At the PBEsol on HSE06 geometries level, a pair made of H at an interstitial site and Zn on the Al site in α-aluminum oxide (charge +2, spin 1, about C1 symmetry, nucleus: H with 1 O at 0.99 Å, part of the defect, 2.93 Å from the atom with the most spin) shows an A_iso(¹H) of -0.40 MHz, a ¹H dipolar hyperfine coupling T (A∥ = a_iso + 2T) of 1.64 MHz and a Voronoi atomic spin population ρ of 0.001 electrons.